First-principles data

1. the gas-phase reaction Al(N(CH3)2)2Br → Al(N(CH3)2)2 + Br: a collision-limit estimate on CCSD(T)//PBE0-D3(BJ) with Lindemann falloff (remark: not checked against measurements) log10(k_max / s⁻¹) at 300 °C in 100 Pa N₂, with k_max an upper bound on the rate constant -23.2
2. low-density a-InGaZnO₄ (ρ = 5.24 g/cm³), O atom (neighbours Ga at 1.84 Å (which has 4 O), Zn at 1.88 Å (3 O), In at 2.15 Å (5 O); 2.98 Å from the defect) at an O vacancy (charge +2; the missing O was bonded to 1 In, 1 Ga and 1 Zn; nearest metals In at 2.2 Å, Zn at 2.2 Å, Ga at 2.8 Å, Zn at 3.1 Å and In at 3.5 Å), broadening width 1 eV, energies corrected to reproduce the experimental peak in ZnO: r²SCAN with a full core hole (remark: such values missed their lab check; a learned potential made the glass; includes a lasting rearrangement of the glass) oxygen K-edge XAS onset (0.25 Mb cross-section threshold) 531.98 eV, O K-edge XAS intensity-weighted average energy (IWAE, 528–548 eV) 538.55 eV, energy position of peak 1 of 4 in the O K-edge X-ray absorption near-edge structure 533.3 eV, hν at the 2nd of 4 O K-edge absorption maxima 536.5 eV, E_peak (O K-edge absorption, peak 3 of 4) 542.0 eV, location of the 4th of 4 maxima in the O K-edge absorption cross-section 544.1 eV
3. the aqueous conversion of [Co(HO2)3(H2O)3]⁻ (octahedral, quartet, ligand bound by 3 O, protonated at O ×3) to [Co(HO2)3(H2O)2]⁻ (trigonal bipyramidal, quartet, ligand bound by 3 O, protonated at O ×3), balanced by liquid water; ligand, in any protonation state: peroxide: ωB97M-V/SMD//B3LYP-D4 with 12 explicit outer waters and a learned potential's vibrations (remark: not checked against measurements; unsure by about 10 kJ/mol) standard free energy change ΔG° at 25 °C 2.0 kJ mol⁻¹
4. gaseous Ti(NMe2)⁺, triplet, cation of: (dimethylamido)titanium: ωB97M-V//ωB97X-D3(BJ) (remark: the singlet is spin-contaminated, so the true gap is probably about twice this) E(singlet) − E(triplet) 0.37 eV
5. free pair of neutral chlorine and nickel atoms, lowest electronic state found, relative to the separated-atom limit: scalar-relativistic LDA (remark: not checked against measurements) interaction energy ΔE_int at 1.1 Å 32.39 eV, interaction energy ΔE_int at 1.2 Å 18.51 eV, interaction energy ΔE_int at 1.3 Å 9.461 eV, interaction energy ΔE_int at 1.4 Å 3.593 eV, interaction energy ΔE_int at 1.5 Å -0.131 eV, interaction energy ΔE_int at 1.6 Å -2.413 eV
6. bimolecular gas-phase abstraction step H + SiHCl₃ → SiCl₃ + H₂: PW6B95-D3(BJ)//ωB97X-D3(BJ) enthalpy of reaction at 298 K -55.0 kJ mol⁻¹
7. gaseous COCl2, name: carbonyl chloride: ωB97X-D3(BJ) C Hirshfeld charge 0.16 e, O Hirshfeld charge -0.20 e, Hirshfeld net atomic charge on each chlorine 0.02 e
8. gas-phase dissociation i-C3F7CN⁺ (much stretched) → i-C3F7⁺ + CN, parent molecule: heptafluoroisobutyronitrile: ωB97M-V//ωB97X-D3(BJ) (remark: not checked against measurements; DFT may falsely share the charge between the ion's pieces) ΔE_diss(0 K) 2.49 eV
9. gas-phase reaction Rh(Me-amd)3 + NH3 → Rh(NH2)(Me-amd)2 + HMe-amd, Me-amd: N,N'-dimethylacetamidinato: ωB97M(2)//PBE0-D3(BJ) (remark: not checked against measurements; the saddle lies below the separated products; the reactants first form a complex; the barrier from the reactants' complex may be much higher) enthalpy of activation, ΔH‡, at T = 298 K for a single step, with separated reactants as the zero of enthalpy -28.3 kJ mol⁻¹
10. dissociation of adsorbed AlH₂F into adsorbed AlH₂ and F on Ru(0001): optB88-vdW//rev-vdW-DF2 (remark: this method puts whole depositions too far uphill) reaction energy E_rxn, non-interacting separate adsorbates 1.80 eV
11. In(OH)₂(H₂O)–PH₂ + H2O (aqueous In–P cleavage assisted by NH₃, InP cluster model), 1 M etchant, 3 extra explicit solvent waters, competing path to the lowest found, bond from metal to incoming group forms first: ωB97M-V/C-PCM//B3LYP-D4 (remark: this method missed its lab check; the metal has fewer neighbors than in many solids, so may react far more easily than its film; the metal may hold too few waters; ωB97M-V's barriers on metals are below measured ones) Gibbs free energy barrier at 25 °C (largest rise from the reactants or any preceding minimum) 107.8 kJ mol⁻¹
12. substitutional Re at the W site in a freestanding 2H-WSe₂ monolayer under a tensile biaxial strain of 4%: rev-vdW-DF2 (remark: depends on the cell's size; not checked against measurements) E^f[D^0] with hcp Re and bcc W as reservoirs 1.33 eV
13. polar orthorhombic (Pca21) ZrO2 with Mg on 3.12% of the cation sites and compensating vacancies on 1.56% of the O sites, clamped to the polar phase's (001) plane at -1% biaxial strain, in its own lowest orientation, one quasi-random Zr31MgO63 cell: r2SCAN meta-GGA (remark: not checked against measurements) shortest axis of the pseudocubic unit cell 5.019 Å, length of the middle pseudocubic axis 5.139 Å, largest pseudocubic lattice parameter 5.224 Å
14. nitrogen substituted for oxygen near the interface of amorphous Al₂O₃ with the (001) face of bixbyite In₂O₃, distance to interface 1: 7.2 Å, bixbyite In₂O₃ side: r2SCAN meta-GGA (remark: one site in one model; includes a wider rearrangement of the stack; the same calculation in HSE06 missed its lab check) +3/+2 transition level above the VBM of bixbyite In₂O₃ 0.32 eV
15. amorphous Al2O3 with 7.2 OH per nm², Mo(CO)6 adsorbed on a full inhibitor layer of (dimethylamino)dimethyl(octyl)silane (bound by SiMe2(nOct)(NMe2) + H* → SiC10H23* + C2H7N; 2.7 per nm²), 1.11 nm² cell: r²SCAN+rVV10 (remark: one patch of a glass that a learned potential made; the slab has a lower form) d(C_mol···H_inh), shortest 2.72 Å, Mo height of the precursor above the pristine layer's top heavy atom -2.4 Å, total Bader charge of the adsorbed molecule -0.05 e
16. free-standing α-Ga₂O₃(011̄2) slab (corundum, R3̄c) with 8 cation layers, planes indexed using lattice constants 5.0, 5.0, 13.4 Å, after adsorption of 3 H₂O on each face of the 27 Å² cell: PBEsol on r²SCAN+rVV10 geometries (remark: not checked against measurements) energy relative to the bulk β (C2/m) phase and free H2O at 0 K -128.7 meV per cation, energy of the crystal that it was cut from relative to the bulk β (C2/m) phase 24.7 meV per cation